crystal	space group	theory	VRH shear modulus G [GPa]	VRH Young's modulus [GPa]	maximum zone-centre vibrational frequency of the computational cell [cm-1]	excess enthalpy over a mechanical mixture of I-42d LiGaS2 and I-42d LiGaSe2 [meV/atom]	Poisson's ratio (Hill)	polycrystalline longitudinal sound velocity [km s⁻¹]
GaLiSeS	I212121, #24	PET-MAD-S 1.6+D3(BJ) (machine-learned potential)	22.02	56.64	391.2	4.678	0.286	4.467